Q: What does r²SCAN+rVV10 give for MgMnTa2Se6 (P3, no. 143)?
A: The crystal density is 6.98 g/cc, the ΔE vs. competing phases is 50 meV per atom, the crystal binding energy relative to isolated atoms is 4.81 eV atom⁻¹ and the DOS(EF) is 0.27 per eV per atom.

Q: What does r²SCAN+rVV10 give for BiSb2Se5 (C2/m, no. 12)?
A: The formation energy from the elements is -0.24 eV atom⁻¹.

Q: What does HSE06+D3 give for AgRuO(PO4) (C2/c, no. 15)?
A: The formation energy from the elements is -1.41 eV atom⁻¹.

Task: estimate the the learned potential PET-MAD, at its own relaxed structure and not DFT's result for ZnPtS2 (P-42c).
Answer: V0 (MLIP-relaxed structure) 17.58 A^3/atom, MLIP formation energy (MLIP-relaxed structures) -0.592 eV atom⁻¹ and ML-potential decomposition energy (negative if stable, all structures relaxed with the same potential) 176 meV per atom

Task: estimate the DFT (r2SCAN) result for Mn5Ge2SiB (Cmcm).
Answer: shear modulus μ 94 GPa and Young's modulus E 235 GPa

Task: estimate the r²SCAN+U result for Lu2NiO4 (P-1, no. 2).
Answer: calculated direct band gap 3.63 eV

Task: estimate the DFT (r2SCAN) result for ZrTa2O6(O2) (F222, no. 22).
Answer: formation energy from the elements -2.82 eV atom⁻¹

Q: What does r²SCAN+U give for Fe2ScMoO6 (R3, no. 146)?
A: The shear modulus μ is 80 GPa and the Young's modulus E is 213 GPa.

Q: What does DFT (r2SCAN) give for PbGe2O6 (Pbcn, no. 60)?
A: The crystal density is 7.88 g/cc, the ΔE vs. competing phases is 45 meV per atom and the crystal binding energy relative to isolated atoms is 4.57 eV atom⁻¹.

Q: What does r²SCAN+rVV10 give for RuO(NO3)2 (P-421m, no. 113)?
A: The formation energy from the elements is -0.52 eV atom⁻¹.

Q: What does DFT (r2SCAN) give for LuVN2 (R-3m, no. 166)?
A: The formation energy from the elements is -1.57 eV atom⁻¹.

Q: What does DFT (r2SCAN) give for PtInSi2 (P21/m, no. 11)?
A: The crystal density is 7.99 g/cc and the ΔE vs. competing phases is 36 meV per atom.